Calculated properties

PBEsol on r2SCAN+rVV10 geometries predicts that an isolated slab with 5 metal-atom layers built from bulk ferroelectric Pca21 HfO$_{2}$ in the (111) orientation (polar c axis, 4 O adsorbed as peroxide per 45 Å² cell on each surface) (remark: not checked against measurements; the relaxation didn't fully converge; unsure, as the film's gap is nearly or fully closed in r2SCAN+rVV10; without spin, though a triplet is lower in r2SCAN+rVV10) has a vacuum level at the polarization's positive face minus that at its negative face of 0.48 eV.